Computed values

With r2SCAN ΔSCF on r2SCAN+rVV10 geometries, we obtain for a C atom (bonded to H and 2 C; one of 5 alike) of intact adsorbed PhSH on dehydrated a-SiO2 surface carrying free OH groups (1.4 per nm²) alongside strained, exposed Si atoms (coverage 0.69 × 10¹⁴ cm⁻²) (remark: its lab check passed, but had no case like this; one small patch, and a learned potential made the glass; the surface is metastable, as it has a lower form) a C 1s core-electron binding energy (CEBE) from the adsorbate-free substrate's vacuum level on a scale anchored to one measured line of 290.78 eV. Calculations on Cl at the coherent interface of Rh(111) with Ru(0001) (one solute atom per 0.75 nm², matched at 1:1 surface cells, rotated by 0°, Ru strained by -0.6% and -0.6%) with r2SCAN (remark: not checked against measurements; an idealized interface, with no sites tried inside the Ru; the host has moments that may be an artifact; the conductor would break within itself first) yield an E_seg^FS (solute on the Ru fracture surface vs. substitutional in bulk Rh, negative if bound) of -5.28 eV.